Simulation summary

[DFT-HSE06] PtSnS (P213): calculated direct band gap = 1.48 eV, mass density = 9.97 g cm⁻³, energy relative to competing phases = -83 meV atom⁻¹; vs experiment: PtSnS (orthorhombic): density 10.06 g/cm³ (X-ray density)
[DFT-r2SCAN] lanthanum dititanate pyrochlore: calculated direct band gap = 3.29 eV; vs experiment: La2Ti2O7 (monoclinic perovskite, P21): band gap 3.8 eV
[DFT-HSE06] TlCu3S2 (C2/m): calculated direct band gap = 1.32 eV
[DFT-HSE06] chalcopyrite zinc silicon arsenide: calculated direct band gap = 1.77 eV; vs experiment: smallest direct gap 2.13 eV (chalcopyrite, 300 K, A transition, pseudodirect material)
[DFT-HSE06] chalcopyrite silver aluminium telluride: calculated direct band gap = 2.06 eV; vs experiment: band gap 2.27 eV (chalcopyrite, direct)
[DFT-HSE06] SrCu₃Mn₄O₁₂ (Im-3): calculated direct band gap = 2.09 eV, mass density = 6.09 g cm⁻³, energy relative to competing phases = 35 meV atom⁻¹
[DFT-HSE06] CeZrF₇ (P2₁): calculated direct band gap = 4.39 eV
[DFT-HSE06] ErPSe₄ (I4₁/acd) (remark: 4f levels left out): calculated direct band gap = 2.28 eV